When orthorhombic Cs3CrSe4 in Aem2 is calculated with r²SCAN+rVV10, the average volume of cesium atoms by Bader partitioning is 39.2 Å3, the average volume of chromium atoms by Bader partitioning is 11.6 Å3 and the average volume of selenium atoms by Bader partitioning is 42.1 Å3. We ran DFT (r2SCAN) on BaSr2Pd9 in R-3m and found that its average volume of barium atoms by Bader partitioning is 23.4 Å3, its average volume of strontium atoms by Bader partitioning is 17.6 Å3 and its average volume of palladium atoms by Bader partitioning is 19.7 Å3. When orthorhombic Cu3Zn13 in Amm2 is calculated with DFT (r2SCAN), the average volume of copper atoms by Bader partitioning is 13.0 Å3 and the average volume of zinc atoms by Bader partitioning is 13.5 Å3. When orthorhombic Pr2ZrSe5 in Pnma is calculated with DFT (r2SCAN), the average volume of praseodymium atoms by Bader partitioning is 20.0 Å3, the average volume of zirconium atoms by Bader partitioning is 13.7 Å3 and the average volume of selenium atoms by Bader partitioning is 29.2 Å3. We ran r²SCAN+rVV10 on tetragonal Fr5AgCl4 in I4/mmm and found that its average volume of francium atoms by Bader partitioning is 45.9 Å3, its average volume of silver atoms by Bader partitioning is 48.1 Å3 and its average volume of chlorine atoms by Bader partitioning is 40.4 Å3. When tetragonal LaCuSb2 in P4/nmm is calculated with r²SCAN+rVV10, the average volume of lanthanum atoms by Bader partitioning is 22.6 Å3, the average volume of copper atoms by Bader partitioning is 15.1 Å3 and the average volume of antimony atoms by Bader partitioning is 30.7 Å3. We ran DFT (r2SCAN) on trigonal Sr6N3Cl2F in P-3m1 and found that its average volume of strontium atoms by Bader partitioning is 18.8 Å3, its average volume of nitrogen atoms by Bader partitioning is 22.1 Å3, its average volume of chlorine atoms by Bader partitioning is 31.2 Å3 and its average volume of fluorine atoms by Bader partitioning is 17.3 Å3. When hexagonal Ta6FeGa2 in P-62m is calculated with DFT (r2SCAN), the average volume of tantalum atoms by Bader partitioning is 16.4 Å3, the average volume of iron atoms by Bader partitioning is 15.1 Å3 and the average volume of gallium atoms by Bader partitioning is 17.2 Å3. We ran DFT (r2SCAN) on rhombohedral YHfZn17 in R3m and found that its average volume of yttrium atoms by Bader partitioning is 16.0 Å3, its average volume of hafnium atoms by Bader partitioning is 17.1 Å3 and its average volume of zinc atoms by Bader partitioning is 14.8 Å3. When monoclinic Hf3Mn2Si4 in C2/m is calculated with DFT (r2SCAN), the average volume of hafnium atoms by Bader partitioning is 14.1 Å3, the average volume of manganese atoms by Bader partitioning is 12.8 Å3 and the average volume of silicon atoms by Bader partitioning is 18.3 Å3. When hexagonal YRh2Ir3 in P6/mmm is calculated with DFT (r2SCAN), the average volume of yttrium atoms by Bader partitioning is 14.5 Å3, the average volume of rhodium atoms by Bader partitioning is 15.7 Å3 and the average volume of iridium atoms by Bader partitioning is 18.6 Å3. When monoclinic RbAgHCl3 in C2/m is calculated with r²SCAN+rVV10, the average volume of rubidium atoms by Bader partitioning is 28.1 Å3, the average volume of silver atoms by Bader partitioning is 25.0 Å3, the average volume of hydrogen atoms by Bader partitioning is 3.4 Å3 and the average volume of chlorine atoms by Bader partitioning is 32.0 Å3. We ran r²SCAN+U+rVV10 on monoclinic CdFe2I8 in C2/m and found that its average volume of cadmium atoms by Bader partitioning is 18.7 Å3, its average volume of iron atoms by Bader partitioning is 14.1 Å3 and its average volume of iodine atoms by Bader partitioning is 47.5 Å3. When Hf4Cu2O in Fd-3m is calculated with DFT (r2SCAN), the average volume of hafnium atoms by Bader partitioning is 16.1 Å3, the average volume of copper atoms by Bader partitioning is 18.3 Å3 and the average volume of oxygen atoms by Bader partitioning is 10.1 Å3. When Zr2CoSi2 in C2/m is calculated with DFT (r2SCAN), the average volume of zirconium atoms by Bader partitioning is 14.6 Å3, the average volume of cobalt atoms by Bader partitioning is 14.1 Å3 and the average volume of silicon atoms by Bader partitioning is 18.3 Å3. When monoclinic C12H14Br2N2Zn in C2/c is calculated with r²SCAN+rVV10, the average volume of nitrogen atoms by Bader partitioning is 12.8 Å3, the average volume of hydrogen atoms by Bader partitioning is 6.0 Å3, the average volume of zinc atoms by Bader partitioning is 12.5 Å3, the average volume of carbon atoms by Bader partitioning is 11.2 Å3 and the average volume of bromine atoms by Bader partitioning is 39.0 Å3.